Relaxed structures from a DFT study of Ti substituting for Ni at the Σ5 (210)[001] symmetric tilt grain boundary in CsCl-type NiAl

They can include metastable forms and reference structures, such as a clean host or a free molecule. Learned potentials proposed many of the starting structures, and made any amorphous part.

A periodic cell (Al88Ni87Ti), relaxed in r2SCAN with the first 24 atoms held:
176
Lattice="5.7275 6.4036 0 -5.7275 6.4036 0 0 0 28.8485" pbc="T T T"
Al -2.148 4.396 0.746
Al 0.716 4.396 0.746
Al 3.58 4.396 0.746
Al 0.716 10.8 0.746
Ni -3.58 6.177 1.605
Ni -0.716 6.177 1.605
Ni 2.148 6.177 1.605
Ni 5.012 6.177 1.605
Al 0.716 1.721 1.888
Al -2.148 8.125 1.888
Al 0.716 8.125 1.888
Al 3.58 8.125 1.888
Ni -2.148 4.043 27.233
Ni 0.716 4.044 27.233
Ni 3.58 4.043 27.233
Ni 0.716 10.447 27.233
Al -0.716 2.226 28.099
Al -3.58 8.63 28.099
Al -0.716 8.63 28.099
Al 2.148 8.63 28.099
Ni -5.012 6.721 28.502
Ni -2.148 6.721 28.502
Ni 0.716 6.721 28.502
Ni 3.58 6.721 28.502
Ni -0.716 3.609 2.629
Ni 2.148 3.611 2.631
Ni -0.715 10.014 2.63
Ni 2.149 10.014 2.631
Al -2.147 5.527 3.379
Al 0.715 5.527 3.38
Al 3.579 5.528 3.38
Al 0.717 11.932 3.38
Ni -0.716 1.099 3.918
Ni -3.576 7.505 3.913
Ni -0.716 7.505 3.916
Ni 2.143 7.505 3.913
Al -2.149 2.971 4.56
Al 0.717 2.971 4.56
Al -2.147 9.379 4.559
Al 0.715 9.379 4.558
Ni -0.716 4.858 5.247
Ni -3.576 4.864 5.25
Ni 2.143 4.864 5.251
Ni -0.716 11.272 5.252
Al -5.006 6.801 5.85
Al -2.142 6.799 5.852
Al 0.709 6.799 5.852
Al 3.573 6.801 5.85
Ni -0.717 2.295 6.456
Ni -3.572 8.702 6.452
Ni -0.716 8.713 6.46
Ni 2.139 8.702 6.452
Al 3.575 4.227 7.146
Al 0.718 10.63 7.145
Al -2.148 4.218 7.151
Al 0.714 4.218 7.15
Ni -3.566 6.15 7.778
Ni -0.718 6.142 7.787
Ni 2.131 6.15 7.779
Ni 5.01 6.157 7.765
Al 0.725 1.674 8.384
Al -2.133 8.077 8.392
Al 0.697 8.077 8.392
Al 3.567 8.078 8.383
Ni -0.718 3.588 9.063
Ni 2.15 3.597 9.062
Ni -0.718 10.011 9.056
Ni 2.141 10.001 9.062
Al -2.148 5.494 9.722
Al 0.711 5.495 9.722
Al 3.571 5.498 9.682
Al 0.72 11.901 9.682
Ni -0.719 1.036 10.271
Ni -3.54 7.449 10.28
Ni 2.104 7.449 10.28
Ni -0.719 7.404 10.356
Al 0.705 2.949 10.95
Al -2.142 2.949 10.95
Al -2.145 9.337 10.957
Al 0.707 9.337 10.957
Ni -3.595 4.802 11.677
Ni -0.719 4.823 11.693
Ni 2.157 4.802 11.678
Ni -0.72 11.24 11.662
Al -4.953 6.781 12.072
Al 3.516 6.78 12.075
Al -2.166 6.754 12.291
Al 0.728 6.755 12.291
Ni -0.72 8.642 12.798
Ni -3.627 8.669 12.806
Ni 2.188 8.669 12.805
Ni -0.718 2.257 12.86
Al 3.577 4.033 13.643
Al 0.713 10.435 13.64
Al -2.168 4.173 13.659
Al 0.729 4.174 13.66
Ni -3.734 6.065 14.055
Ni -0.719 6.065 14.099
Ni 2.293 6.067 14.055
Ti 5.012 6.348 14.164
Al -3.637 8.389 15.177
Al -0.72 8.353 15.186
Al 2.195 8.389 15.176
Al -0.721 2.284 15.323
Ni -2.232 6.617 16.02
Ni 0.792 6.617 16.021
Ni 3.645 6.649 16.083
Ni -5.085 6.651 16.086
Al -3.625 4.678 16.305
Al 2.184 4.677 16.305
Al -0.72 4.754 16.374
Al -0.72 11.009 16.402
Ni -2.193 2.825 17.141
Ni 0.75 2.825 17.142
Ni -2.168 9.152 17.073
Ni 0.726 9.152 17.074
Al -0.72 7.241 17.795
Al -0.72 0.904 17.89
Al -3.577 7.275 17.862
Al 2.138 7.274 17.862
Ni -2.181 5.299 18.367
Ni 0.742 5.3 18.368
Ni 3.579 5.3 18.375
Ni 0.71 11.704 18.376
Al -0.72 3.444 19.04
Al 2.171 3.422 19.045
Al -0.72 9.809 19.015
Al 2.118 9.825 19.045
Ni 0.719 1.541 19.723
Ni -2.132 7.911 19.708
Ni 0.694 7.911 19.707
Ni 3.571 7.945 19.724
Al -3.587 5.983 20.325
Al -0.719 5.971 20.309
Al 2.15 5.982 20.325
Al 5.009 5.985 20.323
Ni -2.16 4.075 20.937
Ni 0.723 4.074 20.937
Ni 3.59 4.074 20.94
Ni 0.701 10.478 20.94
Al -0.718 2.145 21.622
Al -3.572 8.541 21.618
Al -0.718 8.539 21.619
Al 2.135 8.541 21.618
Ni -5.013 6.609 22.253
Ni -2.147 6.596 22.251
Ni 0.712 6.596 22.251
Ni 3.578 6.609 22.253
Al -3.585 4.683 22.876
Al -0.718 4.679 22.874
Al 2.15 4.683 22.875
Al -0.718 11.09 22.88
Ni -2.154 2.743 23.529
Ni 0.72 2.743 23.529
Ni -2.146 9.148 23.533
Ni 0.712 9.148 23.533
Al -0.717 0.842 24.175
Al -3.578 7.243 24.174
Al -0.717 7.24 24.174
Al 2.145 7.242 24.174
Ni -2.149 5.327 24.806
Ni 0.716 5.327 24.806
Ni 3.579 5.332 24.809
Ni 0.715 11.735 24.809
Al -0.716 3.397 25.401
Al 2.148 3.398 25.403
Al -0.717 9.802 25.404
Al 2.147 9.802 25.403
Ni 0.716 1.508 26.111
Ni -2.147 7.913 26.112
Ni 0.714 7.913 26.112
Ni 3.579 7.912 26.111
Al -3.579 5.969 26.735
Al -0.716 5.968 26.733
Al 2.147 5.969 26.735
Al 5.012 5.969 26.736

A periodic cell (Al88Ni87Ti), relaxed in r2SCAN with the first 24 atoms held:
176
Lattice="5.7275 6.4036 0 -5.7275 6.4036 0 0 0 28.8485" pbc="T T T"
Al -2.148 4.396 0.746
Al 0.716 4.396 0.746
Al 3.58 4.396 0.746
Al 0.716 10.8 0.746
Ni -3.58 6.177 1.605
Ni -0.716 6.177 1.605
Ni 2.148 6.177 1.605
Ni 5.012 6.177 1.605
Al 0.716 1.721 1.888
Al -2.148 8.125 1.888
Al 0.716 8.125 1.888
Al 3.58 8.125 1.888
Ni -2.148 4.043 27.233
Ni 0.716 4.044 27.233
Ni 3.58 4.043 27.233
Ni 0.716 10.447 27.233
Al -0.716 2.226 28.099
Al -3.58 8.63 28.099
Al -0.716 8.63 28.099
Al 2.148 8.63 28.099
Ni -5.012 6.721 28.502
Ni -2.148 6.721 28.502
Ni 0.716 6.721 28.502
Ni 3.58 6.721 28.502
Ni -0.715 3.613 2.636
Ni 2.149 3.614 2.636
Ni -0.716 10.018 2.635
Ni 2.147 10.016 2.635
Al -2.148 5.534 3.387
Al 0.714 5.536 3.386
Al 3.58 5.538 3.384
Al 0.718 11.94 3.385
Ni -0.713 1.113 3.92
Ni -3.577 7.515 3.92
Ni -0.72 7.515 3.92
Ni 2.144 7.516 3.92
Al -2.148 2.986 4.572
Al 0.721 2.987 4.572
Al -2.148 9.392 4.573
Al 0.71 9.391 4.572
Ni -3.582 4.877 5.262
Ni -0.715 4.877 5.262
Ni 2.149 4.888 5.258
Ni -0.718 11.291 5.258
Al -5.006 6.822 5.865
Al -2.149 6.817 5.869
Al 0.708 6.822 5.865
Al 3.579 6.829 5.857
Ni -0.706 2.326 6.472
Ni -3.572 8.725 6.481
Ni -0.726 8.726 6.481
Ni 2.135 8.73 6.473
Al -2.15 4.252 7.165
Al 0.725 4.254 7.164
Al 3.578 4.255 7.166
Al 0.703 10.658 7.164
Ni -3.582 6.176 7.81
Ni -0.718 6.175 7.81
Ni 2.149 6.201 7.788
Ni 5.006 6.2 7.788
Al 0.729 1.704 8.422
Al -2.15 8.098 8.433
Al 0.698 8.108 8.422
Al 3.577 8.129 8.392
Ni -0.701 3.641 9.076
Ni 2.157 3.632 9.09
Ni -0.731 10.036 9.09
Ni 2.127 10.044 9.075
Al -2.151 5.533 9.743
Al 0.737 5.548 9.716
Al 3.577 5.548 9.719
Al 0.689 11.951 9.716
Ni -0.753 1.105 10.31
Ni 2.178 7.509 10.31
Ni -3.574 7.427 10.383
Ni -0.729 7.427 10.383
Al -2.151 3.036 10.956
Al 0.726 2.971 10.967
Al -2.152 9.348 10.98
Al 0.699 9.375 10.967
Ni -3.638 4.891 11.668
Ni -0.664 4.892 11.669
Ni 2.174 4.853 11.667
Ni -0.75 11.256 11.667
Al -5.115 6.839 12.207
Al 0.811 6.84 12.207
Al 3.576 6.822 12.27
Al -2.152 6.737 12.385
Ni -0.768 2.374 12.806
Ni -3.581 8.647 12.823
Ni -0.724 8.647 12.822
Ni 2.193 8.779 12.806
Al 0.76 4.1 13.601
Al 3.576 4.115 13.646
Al 0.665 10.504 13.6
Al -2.153 4.271 13.701
Ni -3.877 6.075 14.034
Ni -0.426 6.073 14.034
Ni 2.183 6.046 14.072
Ni 4.97 6.046 14.072
Al -0.768 1.976 15.164
Al 1.957 2.198 15.182
Al 2.192 8.381 15.164
Al -0.533 8.601 15.181
Ti -2.151 6.603 15.519
Ni -5.03 6.643 16.053
Ni 0.727 6.644 16.052
Ni 3.576 6.623 16.052
Al -3.663 4.603 16.33
Al -0.64 4.603 16.33
Al 2.156 4.695 16.351
Al -0.732 11.099 16.351
Ni -2.152 9.141 17.003
Ni -2.152 2.77 17.09
Ni 0.682 2.767 17.126
Ni 0.74 9.171 17.126
Al -0.732 0.849 17.849
Al -3.574 7.254 17.81
Al -0.728 7.254 17.81
Al 2.156 7.252 17.849
Ni -2.15 5.283 18.246
Ni 0.704 5.277 18.363
Ni 3.576 5.267 18.36
Ni 0.722 11.68 18.363
Al -0.732 3.408 19.036
Al 2.153 3.401 19.01
Al -0.728 9.804 19.01
Al 2.158 9.811 19.035
Ni 0.724 1.51 19.694
Ni -2.15 7.906 19.696
Ni 0.702 7.913 19.695
Ni 3.576 7.912 19.728
Al -3.572 5.963 20.292
Al -0.728 5.963 20.292
Al 2.142 5.966 20.309
Al 5.012 5.966 20.309
Ni -2.15 4.06 20.942
Ni 0.712 4.064 20.924
Ni 3.578 4.061 20.917
Ni 0.716 10.467 20.923
Al -0.711 2.126 21.612
Al -3.579 8.529 21.603
Al -0.721 8.53 21.603
Al 2.139 8.529 21.612
Ni -5.006 6.589 22.238
Ni -2.149 6.58 22.239
Ni 0.707 6.59 22.238
Ni 3.578 6.594 22.244
Al -3.584 4.67 22.869
Al -0.714 4.67 22.869
Al 2.147 4.672 22.863
Al -0.719 11.075 22.864
Ni -2.149 2.73 23.529
Ni 0.719 2.734 23.525
Ni -2.149 9.137 23.518
Ni 0.711 9.138 23.525
Al -0.713 0.83 24.166
Al -3.578 7.234 24.166
Al -0.719 7.234 24.166
Al 2.144 7.234 24.166
Ni -2.148 5.32 24.8
Ni 0.716 5.322 24.801
Ni 3.579 5.326 24.798
Ni 0.715 11.725 24.801
Al -0.715 3.392 25.4
Al 2.149 3.394 25.398
Al -0.718 9.797 25.398
Al 2.146 9.796 25.4
Ni 0.717 1.505 26.107
Ni -2.148 7.909 26.108
Ni 0.714 7.909 26.107
Ni 3.58 7.909 26.104
Al -3.579 5.966 26.731
Al -0.716 5.967 26.731
Al 2.148 5.967 26.731
Al 5.011 5.967 26.73

A periodic cell (Al88Ni87Ti), relaxed in r2SCAN with the first 24 atoms held:
176
Lattice="5.7275 6.4036 0 -5.7275 6.4036 0 0 0 28.8485" pbc="T T T"
Al -2.148 4.396 0.746
Al 0.716 4.396 0.746
Al 3.58 4.396 0.746
Al 0.716 10.8 0.746
Ni -3.58 6.177 1.605
Ni -0.716 6.177 1.605
Ni 2.148 6.177 1.605
Ni 5.012 6.177 1.605
Al 0.716 1.721 1.888
Al -2.148 8.125 1.888
Al 0.716 8.125 1.888
Al 3.58 8.125 1.888
Ni -2.148 4.043 27.233
Ni 0.716 4.044 27.233
Ni 3.58 4.043 27.233
Ni 0.716 10.447 27.233
Al -0.716 2.226 28.099
Al -3.58 8.63 28.099
Al -0.716 8.63 28.099
Al 2.148 8.63 28.099
Ni -5.012 6.721 28.502
Ni -2.148 6.721 28.502
Ni 0.716 6.721 28.502
Ni 3.58 6.721 28.502
Ni -0.716 3.613 2.635
Ni 2.146 3.613 2.637
Ni -0.716 10.014 2.638
Ni 2.149 10.017 2.637
Al -2.148 5.536 3.382
Al 0.715 5.536 3.382
Al 3.576 5.533 3.38
Al 0.719 11.937 3.38
Ni -0.717 1.105 3.918
Ni -3.579 7.516 3.917
Ni -0.717 7.518 3.921
Ni 2.145 7.516 3.917
Al -2.144 2.982 4.571
Al 0.711 2.982 4.571
Al -2.153 9.387 4.572
Al 0.719 9.387 4.573
Ni -0.717 11.281 5.241
Ni -3.572 4.878 5.253
Ni -0.717 4.883 5.25
Ni 2.138 4.878 5.253
Al -5.009 6.817 5.853
Al -2.146 6.822 5.863
Al 0.711 6.822 5.863
Al 3.574 6.817 5.853
Ni -0.718 2.307 6.483
Ni -3.595 8.717 6.477
Ni -0.717 8.738 6.488
Ni 2.159 8.717 6.477
Al 3.572 4.249 7.14
Al 0.72 10.653 7.141
Al -2.135 4.247 7.158
Al 0.699 4.248 7.158
Ni -3.583 6.179 7.784
Ni -0.718 6.176 7.798
Ni 2.145 6.179 7.784
Ni 5.009 6.183 7.757
Al 0.701 1.696 8.438
Al -2.156 8.088 8.407
Al 0.718 8.088 8.408
Al 3.589 8.101 8.438
Ni 2.13 3.632 9.03
Ni -0.72 10.05 9.047
Ni 2.159 10.035 9.031
Ni -0.719 3.623 9.114
Al -2.168 5.538 9.738
Al 0.73 5.539 9.738
Al 3.573 5.558 9.685
Al 0.717 11.961 9.687
Ni -0.719 1.053 10.449
Ni -0.72 7.417 10.35
Ni -3.599 7.452 10.377
Ni 2.162 7.452 10.379
Al -2.173 9.333 10.861
Al 0.733 9.333 10.862
Al -2.182 3.03 10.984
Al 0.745 3.03 10.983
Ni -3.7 4.926 11.715
Ni -0.719 4.904 11.678
Ni 2.263 4.928 11.715
Ti -0.722 11.295 11.918
Al -2.138 6.846 12.319
Al 0.699 6.846 12.319
Al -4.916 7.04 12.419
Al 3.479 7.044 12.423
Ni -0.717 2.434 12.818
Ni -3.438 8.882 12.817
Ni -0.721 8.86 12.791
Ni 1.998 8.881 12.817
Al -2.151 4.174 13.677
Al 0.713 4.176 13.677
Al 3.531 4.119 14.077
Ni -3.563 6.052 14.106
Ni -0.719 6.069 14.084
Ni 2.124 6.053 14.105
Ni 5.011 6.092 14.072
Al 0.758 10.522 14.073
Al -0.719 1.989 15.199
Al -0.718 8.322 15.154
Al -3.616 8.363 15.171
Al 2.178 8.363 15.172
Ni -4.997 6.589 16.052
Ni -2.149 6.591 16.052
Ni 0.712 6.591 16.052
Ni 3.56 6.587 16.051
Al -0.719 4.647 16.338
Al -3.545 4.667 16.406
Al 2.107 4.667 16.407
Al -0.718 11.109 16.454
Ni -2.147 9.189 17.006
Ni 0.708 9.188 17.007
Ni -2.148 2.755 17.095
Ni 0.709 2.755 17.096
Al -0.719 0.84 17.829
Al -3.566 7.259 17.832
Al -0.718 7.262 17.826
Al 2.129 7.259 17.832
Ni -2.133 5.278 18.39
Ni 0.698 5.278 18.39
Ni 3.56 5.29 18.404
Ni 0.733 11.694 18.404
Al -0.718 3.386 19.025
Al 2.155 3.389 19.014
Al -0.718 9.798 19.004
Al 2.137 9.793 19.014
Ni 0.725 1.495 19.699
Ni -2.138 7.899 19.718
Ni 0.702 7.899 19.718
Ni 3.567 7.899 19.699
Al -3.572 5.963 20.326
Al -0.718 5.96 20.328
Al 2.137 5.963 20.326
Al 5.01 5.965 20.322
Ni -2.15 4.047 20.924
Ni 0.716 4.047 20.924
Ni 3.58 4.054 20.92
Ni 0.714 10.457 20.92
Al -0.717 2.119 21.607
Al -3.578 8.526 21.611
Al -0.717 8.529 21.617
Al 2.144 8.526 21.611
Ni -5.01 6.59 22.25
Ni 3.577 6.59 22.25
Ni -2.147 6.588 22.262
Ni 0.714 6.588 22.262
Al -3.582 4.667 22.868
Al -0.717 4.665 22.868
Al 2.148 4.667 22.868
Al -0.716 11.074 22.867
Ni -2.147 2.733 23.523
Ni 0.715 2.733 23.522
Ni -2.149 9.14 23.527
Ni 0.716 9.14 23.527
Al -0.716 0.831 24.171
Al -3.582 7.236 24.174
Al -0.716 7.237 24.177
Al 2.149 7.236 24.174
Ni -2.148 5.323 24.8
Ni 0.716 5.323 24.8
Ni 3.58 5.321 24.803
Ni 0.715 11.724 24.803
Al -0.716 3.392 25.399
Al 2.146 3.393 25.4
Al -0.716 9.796 25.401
Al 2.149 9.796 25.4
Ni 0.715 1.505 26.111
Ni -2.149 7.91 26.112
Ni 0.717 7.909 26.112
Ni 3.581 7.908 26.111
Al -3.58 5.966 26.732
Al -0.716 5.966 26.732
Al 2.148 5.966 26.732
Al 5.012 5.966 26.732

A periodic cell (Al88Ni87Ti), relaxed in r2SCAN with the first 24 atoms held:
176
Lattice="5.7275 6.4036 0 -5.7275 6.4036 0 0 0 28.8485" pbc="T T T"
Al -2.148 4.396 0.746
Al 0.716 4.396 0.746
Al 3.58 4.396 0.746
Al 0.716 10.8 0.746
Ni -3.58 6.177 1.605
Ni -0.716 6.177 1.605
Ni 2.148 6.177 1.605
Ni 5.012 6.177 1.605
Al 0.716 1.721 1.888
Al -2.148 8.125 1.888
Al 0.716 8.125 1.888
Al 3.58 8.125 1.888
Ni -2.148 4.043 27.233
Ni 0.716 4.044 27.233
Ni 3.58 4.043 27.233
Ni 0.716 10.447 27.233
Al -0.716 2.226 28.099
Al -3.58 8.63 28.099
Al -0.716 8.63 28.099
Al 2.148 8.63 28.099
Ni -5.012 6.721 28.502
Ni -2.148 6.721 28.502
Ni 0.716 6.721 28.502
Ni 3.58 6.721 28.502
Ni -0.715 3.602 2.628
Ni 2.147 3.605 2.63
Ni -0.716 10.008 2.63
Ni 2.149 10.009 2.63
Al -2.146 5.515 3.377
Al 0.715 5.515 3.377
Al 3.58 5.516 3.375
Al 0.716 11.919 3.375
Ni -0.716 1.086 3.912
Ni -3.581 7.489 3.916
Ni -0.716 7.486 3.918
Ni 2.148 7.489 3.916
Al -2.147 2.954 4.556
Al 0.715 2.954 4.556
Al -2.149 9.355 4.554
Al 0.717 9.355 4.554
Ni -3.58 4.839 5.24
Ni 2.148 4.839 5.241
Ni -0.717 11.242 5.239
Ni -0.716 4.84 5.251
Al -5.017 6.773 5.845
Al -2.152 6.767 5.849
Al 0.718 6.767 5.849
Al 3.583 6.773 5.846
Ni -0.717 8.662 6.443
Ni -0.717 2.273 6.451
Ni -3.582 8.667 6.452
Ni 2.148 8.668 6.453
Al -2.152 4.184 7.14
Al 0.718 4.184 7.141
Al 3.579 4.183 7.128
Al 0.713 10.587 7.128
Ni -3.601 6.105 7.768
Ni -0.718 6.107 7.777
Ni 2.166 6.104 7.768
Ni 5.01 6.106 7.774
Al 0.703 1.628 8.387
Al -2.149 8.012 8.381
Al 0.713 8.012 8.381
Al 3.589 8.031 8.387
Ni 2.168 3.536 9.034
Ni -0.719 9.936 9.004
Ni 2.123 9.94 9.033
Ni -0.718 3.551 9.052
Al -2.177 5.427 9.673
Al 0.74 5.427 9.673
Al 3.601 5.445 9.71
Al 0.69 11.849 9.71
Ni -0.718 0.97 10.338
Ni -0.72 7.323 10.323
Ni -3.61 7.376 10.283
Ni 2.173 7.375 10.284
Al -2.168 2.895 10.938
Al 0.73 2.895 10.938
Al -2.123 9.271 10.902
Al 0.686 9.272 10.899
Ni -0.72 4.756 11.609
Ni -3.667 4.735 11.658
Ni 2.231 4.734 11.658
Ni -0.717 11.145 11.743
Al -2.245 6.591 12.127
Al 0.807 6.588 12.126
Al -5.016 6.748 12.27
Al 3.579 6.747 12.271
Ni -0.719 2.278 12.786
Ni -3.517 8.659 12.784
Ni 2.077 8.658 12.783
Ti -0.714 8.454 13.103
Al -2.162 4.105 13.624
Al 0.724 4.105 13.624
Al 3.535 4.247 13.755
Al 0.757 10.655 13.757
Ni -0.719 6.05 13.98
Ni -3.49 6.128 14.074
Ni 2.053 6.126 14.073
Ni 5.009 6.143 14.097
Al -0.719 2.04 15.164
Al -3.513 8.48 15.168
Al 2.072 8.481 15.168
Al -0.721 8.726 15.566
Ni -4.972 6.697 16.014
Ni -2.05 6.747 16.001
Ni 0.61 6.747 15.998
Ni 3.534 6.697 16.013
Al -0.719 4.719 16.27
Al -3.537 4.777 16.314
Al 2.098 4.778 16.314
Al -0.719 11.236 16.456
Ni -2.145 2.838 17.051
Ni 0.705 2.838 17.051
Ni -2.255 9.325 17.215
Ni 0.815 9.324 17.215
Al -0.719 0.906 17.8
Al -3.56 7.324 17.81
Al 2.121 7.324 17.809
Al -0.718 7.364 17.884
Ni -2.107 5.352 18.325
Ni 0.67 5.352 18.325
Ni 3.517 5.368 18.39
Ni 0.773 11.771 18.39
Al -0.719 3.454 19.009
Al 2.083 3.488 19.067
Al -0.719 9.912 19.054
Al 2.207 9.892 19.066
Ni 0.705 1.541 19.692
Ni 3.585 7.944 19.69
Ni -2.166 8.012 19.714
Ni 0.729 8.012 19.713
Al -3.552 6.034 20.313
Al -0.718 6.043 20.308
Al 2.116 6.034 20.313
Al 5.009 6.017 20.309
Ni 3.553 4.131 20.944
Ni 0.738 10.535 20.943
Ni -2.118 4.119 20.951
Ni 0.682 4.119 20.952
Al -0.718 2.164 21.608
Al -3.596 8.582 21.615
Al -0.717 8.597 21.611
Al 2.16 8.583 21.615
Ni -5.01 6.629 22.244
Ni 3.575 6.629 22.245
Ni -2.143 6.653 22.243
Ni 0.709 6.653 22.244
Al -3.569 4.718 22.878
Al -0.717 4.722 22.887
Al 2.134 4.718 22.878
Al -0.717 11.117 22.872
Ni -2.144 2.766 23.53
Ni 0.71 2.765 23.53
Ni -2.154 9.179 23.523
Ni 0.72 9.179 23.523
Al -0.717 0.856 24.17
Al -3.579 7.265 24.171
Al -0.717 7.273 24.173
Al 2.146 7.266 24.171
Ni 3.578 5.346 24.806
Ni -2.147 5.354 24.815
Ni 0.714 5.354 24.815
Ni 0.717 11.749 24.806
Al -0.716 3.414 25.403
Al 2.146 3.413 25.401
Al -0.716 9.815 25.399
Al 2.149 9.816 25.401
Ni 0.715 1.519 26.107
Ni -2.149 7.922 26.112
Ni 0.716 7.922 26.113
Ni 3.58 7.922 26.107
Al -3.581 5.975 26.735
Al -0.716 5.976 26.737
Al 2.149 5.975 26.735
Al 5.012 5.974 26.733

A periodic cell (Al88Ni87Ti), relaxed in r2SCAN with the first 24 atoms held:
176
Lattice="5.7275 6.4036 0 -5.7275 6.4036 0 0 0 28.8485" pbc="T T T"
Al -2.148 4.396 0.746
Al 0.716 4.396 0.746
Al 3.58 4.396 0.746
Al 0.716 10.8 0.746
Ni -3.58 6.177 1.605
Ni -0.716 6.177 1.605
Ni 2.148 6.177 1.605
Ni 5.012 6.177 1.605
Al 0.716 1.721 1.888
Al -2.148 8.125 1.888
Al 0.716 8.125 1.888
Al 3.58 8.125 1.888
Ni -2.148 4.043 27.233
Ni 0.716 4.044 27.233
Ni 3.58 4.043 27.233
Ni 0.716 10.447 27.233
Al -0.716 2.226 28.099
Al -3.58 8.63 28.099
Al -0.716 8.63 28.099
Al 2.148 8.63 28.099
Ni -5.012 6.721 28.502
Ni -2.148 6.721 28.502
Ni 0.716 6.721 28.502
Ni 3.58 6.721 28.502
Ni -0.717 3.617 2.63
Ni 2.147 3.616 2.632
Ni -0.714 10.02 2.631
Ni 2.149 10.02 2.63
Al -2.148 5.545 3.379
Al 0.716 5.543 3.381
Al 3.58 5.542 3.381
Al 0.716 11.947 3.381
Ni -0.718 1.12 3.915
Ni -3.583 7.525 3.915
Ni -0.714 7.525 3.915
Ni 2.15 7.524 3.914
Al -2.148 2.999 4.566
Al 0.71 2.998 4.566
Al -2.148 9.401 4.564
Al 0.721 9.402 4.566
Ni -3.576 4.902 5.249
Ni -0.72 4.902 5.249
Ni 2.145 4.893 5.249
Ni -0.713 11.297 5.249
Al -5.015 6.84 5.856
Al -2.149 6.845 5.852
Al 0.718 6.84 5.856
Al 3.579 6.834 5.859
Ni -0.724 2.338 6.472
Ni -3.588 8.749 6.464
Ni -0.709 8.749 6.464
Ni 2.154 8.742 6.472
Al 0.702 4.279 7.147
Al 3.578 4.278 7.144
Al 0.728 10.682 7.147
Al -2.149 4.279 7.151
Ni -3.579 6.227 7.785
Ni -0.719 6.228 7.785
Ni 2.143 6.206 7.79
Ni 5.014 6.206 7.79
Al 0.704 1.733 8.408
Al -2.15 8.148 8.392
Al 0.725 8.136 8.408
Al 3.578 8.124 8.423
Ni 2.127 3.681 9.039
Ni -0.7 10.085 9.039
Ni -0.736 3.666 9.066
Ni 2.164 10.07 9.066
Al -2.15 5.579 9.71
Al 0.698 5.575 9.713
Al 3.578 5.58 9.708
Al 0.729 11.979 9.713
Ni -3.573 7.508 10.316
Ni -0.728 7.508 10.317
Ni -0.708 1.064 10.369
Ni 2.136 7.468 10.369
Al 0.698 3.025 10.917
Al 0.729 9.429 10.917
Al -2.151 9.458 10.881
Al -2.15 2.983 10.964
Ni -3.554 4.887 11.652
Ni -0.747 4.887 11.652
Ni 2.147 4.933 11.651
Ni -0.72 11.336 11.651
Al 3.577 6.848 12.316
Al -4.948 6.851 12.271
Al -2.15 6.864 12.275
Al 0.647 6.851 12.271
Ni -3.554 8.832 12.683
Ni -0.748 8.833 12.683
Ni -0.674 2.334 12.803
Ni 2.1 8.737 12.803
Al -2.15 4.11 13.64
Al 0.706 4.194 13.579
Al 0.721 10.598 13.579
Al 3.577 4.225 13.731
Ni 2.063 6.142 14.048
Ni 5.091 6.142 14.048
Ni -3.53 6.029 14.073
Ni -0.769 6.029 14.074
Al -3.64 8.401 14.968
Al -0.661 8.401 14.968
Al -0.736 2.004 15.185
Al 2.162 8.408 15.185
Ni 3.576 6.582 15.988
Ni -4.917 6.689 16.033
Ni 0.617 6.689 16.034
Ni -2.151 6.75 16.062
Al 2.007 4.766 16.173
Al -0.58 11.171 16.172
Al -3.541 4.684 16.313
Al -0.76 4.684 16.313
Ni 0.761 2.784 17.046
Ti -2.148 9.207 17.023
Ni 0.664 9.188 17.045
Ni -2.151 2.765 17.07
Al -0.723 0.824 17.799
Al 2.15 7.228 17.8
Al -3.632 7.168 17.922
Al -0.669 7.165 17.923
Ni 0.753 5.221 18.329
Ni 3.578 5.182 18.282
Ni 0.674 11.625 18.329
Ni -2.151 5.235 18.368
Al -0.719 3.357 19.018
Al 2.145 9.76 19.018
Al 2.087 3.343 19.134
Al -0.66 9.747 19.136
Ni 3.578 7.839 19.69
Ni -2.15 7.859 19.73
Ni 0.66 1.425 19.762
Ni 0.767 7.829 19.762
Al -3.588 5.902 20.333
Al -0.712 5.902 20.334
Al 2.16 5.894 20.309
Al 4.995 5.894 20.309
Ni -2.149 4.003 20.94
Ni 0.688 4.006 20.974
Ni -2.15 10.395 20.986
Ni 0.741 10.41 20.975
Al -0.739 2.075 21.634
Al -3.596 8.473 21.64
Al -0.704 8.474 21.64
Al 2.168 8.479 21.634
Ni -5.029 6.538 22.265
Ni 0.73 6.538 22.266
Ni 3.578 6.524 22.252
Ni -2.149 6.566 22.251
Al -3.57 4.637 22.888
Al -0.728 4.637 22.887
Al 2.141 4.624 22.89
Al -0.712 11.028 22.89
Ni 0.702 2.696 23.543
Ni 0.728 9.101 23.543
Ni -2.148 2.701 23.557
Ni -2.148 9.097 23.552
Al -3.585 7.206 24.179
Al -0.711 7.206 24.179
Al 2.153 7.202 24.181
Al 5.005 7.202 24.182
Ni -2.148 5.308 24.812
Ni 0.713 5.302 24.811
Ni 3.579 5.293 24.807
Ni 0.717 11.706 24.812
Al -0.717 3.378 25.412
Al 2.145 3.373 25.41
Al -0.714 9.777 25.41
Al 2.148 9.782 25.412
Ni 0.714 1.494 26.11
Ni -2.148 7.894 26.108
Ni 0.717 7.898 26.111
Ni 3.58 7.899 26.114
Al -3.58 5.959 26.739
Al -0.715 5.96 26.739
Al 2.149 5.958 26.737
Al 5.011 5.958 26.737
